Calculated properties

Formula, Symmetry, System, Theory, Remark, Result
interfacial diffusion of Ag at the Cu(111)/β-Si3N4(0001) coincidence interface, -, "periodic interface cell with 9:1 surface cells, 0° between the lattices, Si3N4 strain -0.3% × -0.3%", PBEsol, the same calculation in r2SCAN missed its lab check; an idealized interface; may depend on the cell's width, Em of the Ag interstitial/interstitialcy along [-101] 2.28 eV; Em of the Ag interstitial/interstitialcy along [1-21] 2.28 eV
transition state in the aqueous cleavage of the Ge-H bond of Ge(SiH3)3-H (a cluster model of SiGe) by HF2⁻ with NH4⁺, -, "3 further explicit waters, etchant at 1 mol/L, its parts already together, direct path with no adduct; at this point: 2 Ge-F bonds form, Ge-H breaks and H transfer", ωB97M-V/SMD//B3LYP-D4, -, Wiberg bond index (WBI) for the Ge-H bond to the departing group 0.31; q_IAO(central Ge) 0.19 e; IAO charge on the leaving H -0.23 e
"initially bare diamond(100), with symmetric dimers (2×1), after adsorbing 4.0 HCl per nm²", -, "removal of one surface atom as CCl(g), 1.01 nm² surface cell", RPBE//r²SCAN+rVV10, not checked against measurements; an upper bound; its electronic state is in doubt; r2SCAN+rVV10's magnetism here may be an artefact, "E_removal (easiest site found, any ligands from the surface) 7.86 eV"
ordered In0.5Al0.5P, "P-4m2, no. 115", Co_Al, HSE06, -, Co–P nearest-neighbour bond length for charge 0 2.36 Å; Co dopant offset from the lattice site at q = 0 0.03 Å; Co–P nearest-neighbour bond length for charge -1 2.38 Å; Co dopant offset from the lattice site at q = -1 0.00 Å
"6-cation-layer CeO2(111) slab (fluorite, Fm-3m) in vacuum", -, "1×2 cell, bare, 2 Gd_Ce + 1 V_O per 102 Å² cell, dopants in the second cation layer", one-shot HSE06 on r²SCAN+rVV10 orbitals and geometries, not checked against measurements, solution energy (taking up bixbyite Gd2O3 and giving off fluorite CeO2) 0.043 eV per Gd
wurtzite aluminum nitride, "P63mc, no. 186", "Au_Al, charge 0, spin 1, about C1 symmetry, nucleus: N with 3 Al at 1.86 to 1.89 Å and 1 Au at 2.18 Å, 2.18 Å from the atom with the most spin", HSE06, -, ¹⁴N HFC principal value Aii (lowest in magnitude) 1.05 MHz; intermediate-magnitude principal value of the ¹⁴N hyperfine tensor 2.08 MHz; principal ¹⁴N hyperfine coupling constant of largest magnitude 31.1 MHz; core-polarization correction to the ¹⁴N Fermi-contact hyperfine coupling -10.1 MHz
amorphous InGaZnO4 (cooled at 270 K/ps), -, "In atom (with a share of the trapped electrons; neighbours O at 2.15, 2.22 and 2.33 Å; nearest metal Zn at 3.01 Å; 2.03 Å from the defect) at an O vacancy with one H 4.0 Å away (charge -1; as H on metal; the missing O was bonded to 2 In and 1 Ga; the metals nearest to the vacant site are Zn at 1.7 Å, In at 2.0 Å, In at 2.5 Å, Zn at 3.0 Å and Ga at 3.5 Å)", HSE06 on r²SCAN geometries, "such values missed their lab check, which had only other elements; a learned potential made the glass; it may ionize in a larger cell; metals trap two of the electrons, and in HSE06 such forms are almost never as stable as charge +1", ¹¹⁵In NMR quadrupolar coupling parameter C_Q 251 MHz; quadrupolar asymmetry parameter ηQ 0.75
interstitial hydrogen near the interface between Al2O3 and Si(001), -, "0.2 Å into the amorphous Al2O3 from interface 1, the upper (001) face of Si against Al2O3, bonded to 1 O at charge +1, bonded to 1 Si at charge -1", TASK, one site in one model; a metastable level in HSE06; includes a wider rearrangement of the stack; its rebonding leaves an atom further out short of a bond; not converged with the cell's size; its depth differs with its charge; the same calculation in HSE06 missed its lab check, Fermi energy relative to the Si VBM at which charge states +1 and 0 are equally stable 0.46 eV
subsurface interstitial H under the Ru(10-10) surface, -, "the most weakly bound atom of an adsorbed layer of 10.1 H atoms/nm² (7 per cell), with the others left on the surface, most stable site 2.15 to 4.3 Å deep", rev-vdW-DF2, -, height of H relative to the top atomic plane of the clean surface -3.81 Å; distance from the hydrogen atom to its nearest ruthenium neighbor 1.92 Å; distance from H to its nearest H neighbor in the adlayer 5.05 Å; net Bader charge of H -0.17 e
C-type yttrium oxide, -, "Ni_Y, charge -2, spin 1/2, on the Y site with 6 O at a mean 2.28 Å, about C1 symmetry, nucleus: O with 3 Y at 2.16 to 2.22 Å, 2.95 Å from the atom with the most spin", r²SCAN on HSE06 geometries, -, ¹⁷O CQ -0.87 MHz; integrated spin magnetization in the atom's Voronoi volume 0.013 electrons
silicon substituting for aluminum near the interface of amorphous Al2O3 on amorphous SiO2, -, "5-coordinated site (all O) in amorphous Al2O3, 4.9 Å away from interface 2", HISS, one site in one model; includes a wider rearrangement of the stack; the same calculation in HSE06 missed its lab check, effective correlation energy U_eff at charge state +1 5.48 eV
ordered GeSe0.75S0.25, "P-1, no. 2", "Co_Ge, at the 2i position of the ordered alloy, a site surrounded by 1 S and 2 Se atoms at 2.53 Å on average", HSE06, less sure for a partly filled d or f shell; this method missed its lab check, (0/-1) acceptor level above the valence band 0.97 eV; (0/-1) acceptor level below the conduction band 0.50 eV
C-type scandium oxide, -, Mo_i, DD-RSH-CAM, -, Mo–O nearest-neighbour bond length for charge +6 1.85 Å; Mo–O nearest-neighbour bond length for charge +5 1.84 Å; Mo–O nearest-neighbour bond length for charge +4 1.94 Å; Mo–O nearest-neighbour bond length for charge +3 2.07 Å; Mo–O nearest-neighbour bond length for charge +2 2.11 Å; Mo–O nearest-neighbour bond length for charge +1 2.16 Å
BAs (F-43m) with a substitutional sulfur concentration of 1.1×10²¹ cm⁻³ (3.12% of the arsenic sublattice), -, "neutral dopants in a periodic supercell, undoped r2SCAN lattice parameters, without SOC", r²SCAN, not checked against measurements, "band velocity at the Fermi surface normalized to the undoped band's (corrected for the dopant array's band folding) 0.94; spectral weight of the band crossing EF after unfolding 85 %; contribution of sulfur orbitals to the band on the Fermi surface (FS) 7.7 %; projection of the pristine host band onto the atom the dopant replaces, at the Fermi surface 1.7 %"
"wurtzite CdSe (P6₃mc) in which 1.39% of the Cd sites hold Al, a dopant density of 2.4×10²⁰ cm⁻³", -, "without spin-orbit coupling, r2SCAN+rVV10 cell size and shape kept as before doping, periodically spaced neutral dopants", TASK on r²SCAN geometries, not checked against measurements, "band velocity at the Fermi surface normalized to the undoped band's (corrected for the dopant array's band folding) 1; spectral weight of the band crossing EF after unfolding 99 %; contribution of aluminum orbitals to the band on the Fermi surface (FS) 0.5 %; projection of the pristine host band onto the atom the dopant replaces, at the Fermi surface 0.7 %"
orthorhombic germanium selenide, -, Au_Ge, HSE06, "spin-orbit coupling matters here, and is left out; may be too deep; less sure for a partly filled d or f shell", (0/-1) acceptor level above the valence band 0.14 eV; (0/-1) acceptor level below the conduction band 1.23 eV
"2D Ge2SSe (SnS prototype), top Ge+S, bottom Ge+Se", -, relaxed from a polar initial structure, HSE06 on r²SCAN+rVV10 geometries, not checked against measurements; another form is lower than the polar one, "VBM vs. top-side vacuum level at fractional position 0.76 along Γ–X, counted from Γ -5.375 eV; conduction band minimum at 0.80 of the way along Γ–Y relative to the top vacuum level -3.206 eV"
amorphous InGaZnO_x (In/Ga/Zn molar ratio 3/1/2), -, "O atom (neighbours Ga at 1.89 Å (which has 5 O), In at 2.14 Å (6 O), In at 2.21 Å (6 O), In at 2.37 Å (5 O)), pristine, quenched model 7, 1 eV broadening, energies calibrated against the measured ZnO peak", LAK with a full core hole on r²SCAN geometries, such values missed their lab check; a learned potential made the glass, "oxygen K-edge photoabsorption onset (defined by σ reaching 0.25 Mb) 531.87 eV; O K-edge XAS centroid (528–548 eV) 538.59 eV; X-ray absorption peak energy Ep (O K edge, 1st of 2 peaks) 533.8 eV; energy position of oxygen K-edge XANES peak 2 of 2 538.8 eV"
uncoated NiAl(110) substrate, -, "ordered monolayer of the thiol C6HF5S (R-SH → RS* + ½ H2, R = pentafluorophenyl), 4.33 molecules per square nanometre, with 2 in the computational cell", rev-vdW-DF2, this kind of calculation missed its lab check, "d_SAM (top uncoated-surface atom to top adsorbate atom, excl. H) 7.4 Å"
gas-phase ligand-exchange reaction WHCl5 + SiH4 → WH2Cl4 + SiH3Cl, -, -, CCSD(T)//ωB97X-D3(BJ), not checked against measurements, heat of reaction ΔH at 298 K -59.3 kJ/mol
clean p(2×2)-reconstructed Si0.5Ge0.5(100) surface with asymmetric dimers, -, "surface Ge atom (bonded to 2 Ge and Si, and to C of the adsorbate; 0.4 Å below the adsorbate-free surface's top heavy atom) beside reacted InMe3 (split into CH3In (on Ge and Si), CH3 (on Ge) and CH3 (on Si)), adsorbate coverage of 0.82 per nm²", PBEsol ΔSCF on r²SCAN+rVV10 geometries, "its lab check passed, but had no case like this; one random arrangement of the alloy; a 3p hole stands in for the 3d one; other products may be lower", "EB(Ge 3d5/2) (adsorbate-free surface E_vac = 0, calibrated to one experimental line) 34.13 eV; ΔEB(Ge 3d5/2) relative to the substrate line 0.20 eV"
the transition state of the gas-phase silylation WBr5 + SiH2Cl2 → W(SiHCl2)Br4 + HBr, -, doublet path, ωB97X-D3(BJ), -, length of the forming H–Br bond 1.49 Å; MBO of the forming H–Br bond 0.70
Ni2Si (dinickel silicide), "Pnma, no. 62", "Li_i diffusion, short axis b, intermediate axis a, long axis c", PBEsol on r²SCAN geometries, not checked against measurements, "migration barrier Em (∥ [010]) 0.66 eV; in-plane migration barrier, (100) plane 0.86 eV; migration energy for three-dimensional diffusion 1.05 eV; highest saddle-point energy along the Li diffusion path relative to bulk Li 3.45 eV"
bare (10-10) surface of wurtzite ZnO, -, "reaction ZnEt* → Zn* + Et* (further dissociation; following ZnEt2 → ZnEt* + Et*; the grafted Zn is bonded to one O of the surface), 1.34 nm² surface cell", r²SCAN+rVV10, -, Bader charge of reacting O (TS) -1.25 e; Bader charge of reacting C (TS) -0.43 e
F-terminated monoclinic HfO2(001) (7.6 bridging F/nm²), -, "C atom (bonded to 3 H and Si; one of 3 alike) of intact adsorbed SiMe3(NMe2), adsorbate coverage of 0.95 per nm²", HSE06 ΔSCF on r²SCAN+rVV10 geometries, "its lab check passed, but had no case like this; one of several forms of this termination; the surface is metastable, as it has a lower form", "EB(C 1s) (adsorbate-free surface E_vac = 0, calibrated to one experimental line) 289.69 eV"
reaction HCOOH* → HCO* + OH* on Rh(211) precovered with 1.7 (MeCp) per nm², -, surface cell area 1.78 nm², RPBE//rev-vdW-DF2, the layer has a lower arrangement that the search missed; the clean surface's cell may differ in width, "transition-state destabilization relative to the clean surface, both energies referenced to the gas (positive = less stable) -0.30 eV"
ordered Ga0.5Al0.5Sb, "P-4m2, no. 115", "Cr_Al, atomically ordered alloy", r²SCAN+rVV10 with HSE06 band edges, a further charge may be stable; this method missed its lab check, most positive stable charge state 0.00 e
rhombohedral perovskite lanthanum aluminate, -, "Ni_Al, total spin moment of 0 μB in the +1 charge state and 1 μB in the 0 charge state", r²SCAN + one-dimensional multiphonon theory with HSE06 coupling, "such values missed their lab check badly, and real capture can be far faster", "direct multiphonon-emission cross section for valence-band hole capture at 300 K, q = 0 3.5e-16 cm²"
amorphous In-Ga-O with In:Ga = 1:5, -, "O atom (bonded to 1 In and 2 Ga at 1.83 to 2.14 Å), pristine structure from quench run 4", HSE06 on r²SCAN geometries, such values missed their lab check; a learned potential made the glass, C_Q (e²qQ/h) of ¹⁷O 4.12 MHz
antipolar orthorhombic (Pbca) Hf0.5Zr0.5O2, -, "clamped to the polar phase's (101) plane at -1% biaxial strain, in its own lowest orientation, one quasi-random Hf16Zr16O64 cell", LDA, not checked against measurements, "shortest cell edge in the pseudocubic setting 4.947 Å; intermediate axis length of the pseudocubic unit cell 5.005 Å; max(apc, bpc, cpc) 5.186 Å"
tetragonal PbTiO3, P4mm, Rh on Ti's site, DD-RSH-CAM, -, Rh–O nearest-neighbour bond length for charge +3 1.71 Å; Rh dopant offset from the lattice site at q = +3 0.47 Å; Rh–O nearest-neighbour bond length for charge +1 1.71 Å; Rh dopant offset from the lattice site at q = +1 0.38 Å; Rh–O nearest-neighbour bond length for charge 0 1.84 Å; Rh dopant offset from the lattice site at q = 0 0.39 Å
periclase (magnesium oxide), -, "vanadium-for-Mg substitution, ground-state configuration in each charge state", r²SCAN, the supercell may bias an open shell's anisotropy; not checked against measurements, "principal value of the isotropic elastic dipole tensor, P, for q = 0 (positive = expansive) 1.8 eV"